YIrPtSi2 (P4/nmm), Mössbauer signal from 193Ir nuclei by r2SCAN => Ir isomer shift δ (vs. Ir metal) -0.09 mm/s
RbNTeO3F4 (P-1) by HSE06 => computed energy gap 5.42 eV
PbCdO3 (R-3) by r2SCAN + spin-orbit coupling => valence-band spin-splitting energy 0.00 meV, valence-band spin-splitting coefficient α 0.00 eV Å, conduction band spin-splitting energy 0.00 meV, linear spin-splitting coefficient of the conduction band 0.00 eV Å
CaMg2Au4Zn (R-3m) by r2SCAN => Au 5d electron count per atom (filled states) 9.8, band center ε_5d − E_F of occupied Au states -4.92 eV, Zn 3d electron count per atom (filled states) 10, band center ε_3d − E_F of occupied Zn states -7.78 eV
lead diselenite (P2_1/c) by r2SCAN + spin-orbit coupling => r2SCAN gap with SOC 3.55 eV
Sn4As2P (I-42m) by r2SCAN+rVV10 => lightness in the CIE L*a*b* color space 74, a* 3, CIE 1976 b* coordinate -2, C* (CIELAB color) 3
Sc2MgZr (R3m) by r2SCAN => Im ε_inter at ħω = 3 eV 9.8, Im ε_inter at ħω = 5 eV 5.2
Ca3Ag7Ge4 (C2/m) by r2SCAN => V/N 20.3 Å3/atom
NdCu2In (Fm-3m) by r2SCAN => real part ε_1 of the complex permittivity for 633 nm light 6.2, optical dielectric constant (imaginary part, 633 nm) 20
Rb2Pu3VO12 (P1) by HSE06 => computed energy gap 2.59 eV
LaCoNiAs2 (I-4m2) by r2SCAN => maximum sphere-projected spin moment 1.42 Bohr magnetons
Rb2ThSnTe4 (P2/m) by HSE06 => computed minimum direct band gap 1.54 eV, computed E_g^SOC 1.30 eV, computed lowest direct energy gap with spin–orbit effects 1.48 eV
Y6SiAs2Se3 (C2/m) by r2SCAN => absorptive part ε_2 of the interband dielectric function averaged from 800 to 2500 nm 1.4
K2TiCl4F (P4/mmm) by r2SCAN+U+rVV10 => magnetic moment per atom 0.00 μ_B/atom
CaAg4In2Ga (R-3m) by r2SCAN => λ at the reflectance dip 560 nm, reflectance at the dip 69 %
VFeNi2 (P4/mmm) by r2SCAN => Im ε_inter at ħω = 3 eV 23, Im ε_inter at ħω = 5 eV 7.1
BaAl3Ge3 (Pm-3n) by r2SCAN => Ge 4p electron count per atom (filled states) 3.3, band center ε_4p − E_F of occupied Ge states -2.70 eV
Rb2Al2O(OH)6 (Aea2) by r2SCAN shifted to the HSE06 gap => refractive index n (λ → ∞) 1.51, high-frequency dielectric constant ε_∞ 2.29, index of refraction n for 589 nm light 1.52, Δn(λ → ∞) 0.008, double refraction for 589 nm light 0.008, ν_d 72
Ba3TaP3O (Pnma) by r2SCAN+rVV10 shifted to the HSE06 gap => refractive index n_a at 589 nm 2.77, n (E ∥ b, λ = 589 nm) 3.79, refractive index at 589 nm for light polarized along c 3.58
luzonite Cu3AsS4 by r2SCAN => product of resistivity and electron mean free path along the least favourable axis 940 ×10⁻¹⁶ Ω m²
SrNi (P6_3/mmc) by r2SCAN+rVV10 => incompressibility 30 GPa
RbMoO(PO4)Cl (P4/nmm) by r2SCAN+U => mean atoms-in-molecules (AIM) charge on Rb 0.89 e, mean atoms-in-molecules (AIM) charge on Mo 2.65 e, mean atoms-in-molecules (AIM) charge on P 3.89 e, mean atoms-in-molecules (AIM) charge on O -1.34 e, mean atoms-in-molecules (AIM) charge on Cl -0.75 e
Y2FeSn4 (Amm2), Mössbauer signal from 119Sn nuclei by r2SCAN => mean isomer shift δ with respect to CaSnO3 or SnO2 2.00 mm/s
Ba(O2)F3 (P-1) by r2SCAN+rVV10 => V/N 16.6 Å3/atom
Cs3P2Cl9 (P-3m1) by r2SCAN+rVV10 => nearest-neighbour P–Cl distance 2.23 Å, nearest-neighbour Cs–Cl distance 3.48 Å
La5PdZn4 (P4/mmm) by r2SCAN => lightness in the CIE L*a*b* color space 81, a* -4, CIE 1976 b* coordinate 0.00, C* (CIELAB color) 4
SrMnFeC2 (I-4m2) by r2SCAN => single-crystal elastic constant C11 237 GPa, single-crystal elastic constant C12 15.1 GPa, single-crystal elastic constant C13 42.0 GPa, single-crystal elastic constant C33 166 GPa, single-crystal elastic constant C44 28.6 GPa, single-crystal elastic constant C66 109 GPa
LaPt2Au10 (Fmmm) by r2SCAN => formation energy -0.28 eV per atom
Ba2IrPd3Sb4 (P-4m2) by r2SCAN => ω_p 3.70 eV, root mean square (RMS) electron velocity on the Fermi surface 4.70 ×10⁵ m/s, figure of merit ρ_0λ 18.4 ×10⁻¹⁶ Ω m², plasma frequency along the direction where it is lowest 1.29 eV, largest principal plasma frequency 4.44 eV, resistivity × MFP along the best axis 13.0 ×10⁻¹⁶ Ω m²
KErSnBr6 (P312) by r2SCAN+rVV10 => effective mass of electrons 1.80 m0
Y3Rh4Zn (P4/mmm) by r2SCAN => electric field gradient (EFG) V_zz at zinc nuclei -0.39 ×10²¹ V/m², EFG asymmetry (Zn) 0.00, magnitude of the Zn quadrupole coupling constant 1.16 MHz, highest Zn NQR frequency 0.348 MHz
Li2Cu2TiTe4 (C2/m) by r2SCAN+rVV10 => nearest-neighbour Cu–Te distance 2.59 Å, nearest-neighbour Li–Cu distance 2.80 Å, nearest-neighbour Ti–Te distance 2.81 Å